Calculated properties

crystal & system & theory & distance from the Cl atom to its nearest neighbour, Li (charge -1) [Å] \\
\hline
ferroelectric lithium niobate & Cl$_{\mathrm{i}}$ center & r²SCAN & 2.14 \\